atomic Al adsorbed on an L1_2 Al3Lu(111) slab ending in a mixed Al–Lu layer, ideal bulk termination; r²SCAN (remark: not checked against measurements; this ideal face wouldn't be stable in equilibrium); Vineyard prefactor 39 THz; TS imaginary frequency (magnitude) 1.7 THz
Mo3Si in Pm-3n, Si vacancy; r²SCAN (remark: not checked against measurements; an unusually large prefactor, for which the harmonic approximation is untested); Vineyard attempt frequency 1700 THz
Si adatom on Si-terminated fluorite CoSi2(311), lowest-energy termination, no surface reconstruction; r²SCAN (remark: not checked against measurements; the vibrations may not be converged with the k-points; this ideal face wouldn't be stable in equilibrium); Vineyard attempt frequency along [0-11] 6.7 THz
hexagonal palladium silicide (Pd2Si) in P-62m, No. 189, Si_{i} defect; r²SCAN (remark: not checked against measurements; the vibrations may not be converged with the k-points; the crystal distorts easily, so it may depend on the cell; may be far off, as the crystal is nearly unstable); harmonic TST attempt frequency (Vineyard) for hops along c 0.45 THz
the Al vacancy on Al/Sc-terminated C15 Al2Sc(110), ideal cut, lowest-energy termination; r²SCAN (remark: not checked against measurements; its lowest form is Al vacancy plus Al on Sc's site plus Sc on Al's site; uses lower magnetic states in which it wasn't relaxed; this ideal face wouldn't be stable in equilibrium); ν0 across [-110] from the Vineyard formula 29 THz; imaginary frequency of the transition state across [-110] (absolute value) 2.9 THz
Si vacancy on Ni/Si-terminated fluorite NiSi2(110), ideal bulk termination; r²SCAN (remark: not checked against measurements; this ideal face wouldn't be stable in equilibrium); ν0 across [-110] from the Vineyard formula 270 THz; imaginary frequency of the transition state across [-110] (absolute value) 3.7 THz
Al vacancy on Al-terminated θ-CuAl2(211), lowest-energy termination, no surface reconstruction; r²SCAN (remark: not checked against measurements; this ideal face wouldn't be stable in equilibrium); ν0 across [-111] from the Vineyard formula 14 THz; imaginary frequency of the transition state across [-111] (absolute value) 2.5 THz
V_Ru on hcp Ru(10-11), lowest-energy termination, no surface reconstruction; r²SCAN (remark: not checked against measurements; may include the magnetism of the slab's underside; uses lower magnetic states in which it wasn't relaxed); ν0 across [010] from the Vineyard formula 24 THz; imaginary frequency of the transition state across [010] (absolute value) 2.5 THz
Cu vacancy on the Al/Cu-terminated (20-1) surface of C2/m CuAl, ideal cut, cell with β = 125°; r²SCAN (remark: not checked against measurements; a lower path may exist; a lower form of the defect may exist; another, rearranged cut of this plane is lower; this ideal face wouldn't be stable in equilibrium); ν0 across [0-10] from the Vineyard formula 130 THz; imaginary frequency of the transition state across [0-10] (absolute value) 1.7 THz
Si adatom on the mixed Hf/Si-terminated HfSi(110) surface (FeB structure), ideal bulk termination; r²SCAN (remark: not checked against measurements; another, rearranged cut of this plane is lower; this ideal face wouldn't be stable in equilibrium); Vineyard attempt frequency along [001] 8.5 THz; ν_imag at the saddle point (magnitude), along [001] 2.7 THz
Au adatom on Al/Au-terminated fluorite AuAl2(110), ideal bulk termination; r²SCAN (remark: not checked against measurements; may depend on the cell's size; this ideal face wouldn't be stable in equilibrium); Vineyard attempt frequency along [-110] 0.36 THz; ν_imag at the saddle point (magnitude), along [-110] 0.2 THz
Al vacancy on the Al-terminated (100) surface of CsCl-type OsAl, lowest-energy termination, no surface reconstruction; r²SCAN (remark: not checked against measurements; uses lower magnetic states in which it wasn't relaxed); Vineyard prefactor 15 THz; TS imaginary frequency (magnitude) 3.5 THz
titanium vacancy at the silicon-terminated (111) face of TiSi2 in the C54 structure, ideal cut, with a the shortest axis and c the longest; r²SCAN (remark: not checked against measurements; a lower path may exist; uses lower magnetic states in which it wasn't relaxed; another, rearranged cut of this plane is lower); ν0 across [-110] from the Vineyard formula 29 THz; imaginary frequency of the transition state across [-110] (absolute value) 2.8 THz
the Hf adatom on Hf/Si-terminated C49 HfSi2(001), ideal cut; r²SCAN (remark: not checked against measurements; its lowest form is Hf on Si's site plus Si adatom; a lower path may exist; uses lower magnetic states in which it wasn't relaxed; this ideal face wouldn't be stable in equilibrium); Vineyard attempt frequency along [100] 4.3 THz; ν_imag at the saddle point (magnitude), along [100] 2.0 THz
the Al vacancy on Al/Sc-terminated L12 Al3Sc(111), ideal cut; r²SCAN (remark: not checked against measurements); Vineyard prefactor 35 THz; TS imaginary frequency (magnitude) 3.6 THz
vacant Ru site on the Ru/Si-terminated (211) facet of RuSi (structure type CsCl), ideal bulk termination; r²SCAN (remark: not checked against measurements; may include the magnetism of the slab's underside; uses lower magnetic states in which it wasn't relaxed; this ideal face wouldn't be stable in equilibrium); Vineyard attempt frequency along [01-1] 6.9 THz; ν_imag at the saddle point (magnitude), along [01-1] 2.5 THz